{"compound": "(001)Ge/GeO2 structure", "system": "Ge atom (bonded to 3 Ge at 2.49 to 2.50 Å; 3.9 Å from the defect's centre; 0.6 Å into the Ge from the interface) at interstitial H (charge -1; 2.6 Å into the amorphous GeO2 from the interface) in a stack", "method": "HSE06 ΔSCF", "remark": "atoms' shifts narrowly missed their lab check; one small model of the interface; atoms move off their sites; the H stays a proton, with its electrons on the stack's own atoms", "Ge 2p binding energy shift with respect to the same atom without the defect [eV]": -1.73}
{"compound": "wurtzite AlN", "system": "Ge_Al-Si_Al associate, charge state 0", "method": "r²SCAN", "average Bader charge of 2 Al atoms 3.4 Å from the defect center [e]": 2.41, "net atomic charge from Bader analysis for one Al atom 3.5 Å from the center of the defect [e]": 2.43, "average Bader charge of 2 N atoms 4.0 Å from the defect center [e]": -2.40, "average Bader charge of 4 Al atoms 4.1 Å from the defect center [e]": 2.41, "average Bader charge of 2 Al atoms 4.4 Å from the defect center [e]": 2.42}
{"compound": "sphalerite ZnSe", "system": "H_i, spin magnetic moments of 1 and 0 μB in charge states 0 and -1, respectively", "method": "r²SCAN", "remark": "one charge is never the lowest (negative U); one vibration describes it poorly; such barriers missed their lab check, and real ones can be far lower", "ΔEb for electron capture, q = 0 (classical, from potential energy curves along the configuration coordinate) [eV]": 0.00}
{"compound": "cubic Nb", "space_group": "Im-3m, No. 229", "system": "Be_Nb", "method": "RPBE", "remark": "the same calculation in PBEsol missed its lab check", "principal value of the isotropic elastic dipole tensor, P (positive = expansive) [eV]": -7.6}
{"compound": "Ir", "space_group": "Fm-3m", "system": "cleavage through a sheet of Sn on Ir sites in the (111) plane, 3.91 Sn per nm² or 1 per 4 primitive cells of the plane, neutral cell, cut between atomic planes 2.22 Å apart, with Sn in the crystal before cleaving", "method": "r²SCAN", "Bader charge on Sn [e]": 1.28, "minimum Sn-Ir distance [Å]": 2.718, "expansion perpendicular to the sheet [Å]": 0.11}
{"compound": "RhAl", "space_group": "Pm-3m", "system": "Ta migration by the vacancy mechanism, on Al's site, paired with a vacancy of Al", "method": "PBEsol on r²SCAN geometries", "remark": "the same calculation in r2SCAN missed its lab check; may not be converged with the cell's size", "diffusion activation energy at constant vacancy concentration [eV]": 3.15}
{"compound": "HfO2 + 6.25 at.% Gd (cation basis), orthorhombic Pbca, antipolar, with 1.56% of O sites empty to balance the dopant charge", "system": "Hf30Gd2O63 SQS supercell, one configuration, matched to the polar phase's (111) plane at +1% biaxial strain, own lowest-energy orientation", "method": "r²SCAN+rVV10", "effective number of nearest neighbors of Gd": 6.9, "mean bond length at Gd sites [Å]": 2.325, "effective number of nearest neighbors of Hf": 6.6, "mean bond length at Hf sites [Å]": 2.135, "effective number of nearest neighbors of O": 3.4, "mean bond length at O sites [Å]": 2.140}
{"compound": "aqueous cleavage of the Si-O bond of the silicon oxynitride cluster model Si(NH2)(OH)2-OSiH3 by two HF", "system": "with 3 extra water molecules treated explicitly, 1 mol L⁻¹ preassembled etchant, via an associative pathway", "method": "ωB97M-V/SMD//B3LYP-D4", "remark": "this method missed its lab check; probably overstates the barrier, as another protonated group would leave first", "Gibbs free energy barrier at 25 °C (largest rise from the reactants or any preceding minimum) [kJ/mol]": 41.0, "log10 of the per-bond transition state theory rate in s⁻¹ at 25 °C with 1 M preformed etchant complex": 5.6}